First-principles data

DFT-r2SCAN predicts that the Ni-Cl complex formed by replacing two Cu atoms with one Ni and one Cl in cubic Cu in No. 225 (108-site supercell, 2.24 Å apart, on lattice sites 2.53 Å apart, sharing 4 host neighbours) has a shortest Cl-Cu distance of 2.49 Å and a displacement of Cl off the lattice site of 0.35 Å.